Simulation summary

Q: What does GGA-PBE give for SnSi5C6 in Cm?
A: The directional harmonic mean hole mass ⟨1/m<sub>h</sub>*⟩⁻¹ is 0.542 m0.

Q: What does GGA-PBEsol give for Na2CO3 in C2/m (+2% biaxial strain in the (010) plane, other dimensions held) (remark: doubtful)?
A: The directional harmonic mean hole mass ⟨1/m<sub>h</sub>*⟩⁻¹ is 2.976 m0.

Q: What does LAK give for lutetium aluminum oxide (Lu<sub>3</sub>AlO<sub>6</sub>) in Pm, #6 (remark: doubtful)?
A: The directional harmonic mean hole mass ⟨1/m<sub>h</sub>*⟩⁻¹ is 1.419 m0.

Q: What does GGA-PBE give for H<sub>2</sub>LiN in P4<sub>2</sub>/ncm, #138?
A: The directional harmonic mean hole mass ⟨1/m<sub>h</sub>*⟩⁻¹ is 1.529 m0.

Q: What does GGA-PBEsol give for AlInGa2O6 in P-3m1 ((0001) in-plane biaxial strain of +1%, no out-of-plane cell relaxation) (remark: doubtful)?
A: The directional harmonic mean hole mass ⟨1/m<sub>h</sub>*⟩⁻¹ is 1.869 m0.

Task: estimate the GGA-PBE result for Al<sub>2</sub>AsSb in R3m, #160 (ε<sub>biax</sub> = +1.6% in the (0001) plane) (remark: doubtful: the gap is so narrow that the bands may be inverted).
Answer: directional harmonic mean hole mass ⟨1/m<sub>h</sub>*⟩⁻¹ 0.160 m0

Q: What does GGA-PBEsol give for rubidium platinum carbide (Rb<sub>2</sub>PtC<sub>2</sub>) in P-3m1, #164 (cell parameters taken from Cs<sub>2</sub>PtC<sub>2</sub>) (remark: doubtful)?
A: The directional harmonic mean hole mass ⟨1/m<sub>h</sub>*⟩⁻¹ is 0.462 m0.

Task: estimate the GGA-PBEsol result for γ-magnesium dihydride (ε<sub>biax</sub> = +1% in the (001) plane).
Answer: directional harmonic mean hole mass ⟨1/m<sub>h</sub>*⟩⁻¹ 1.001 m0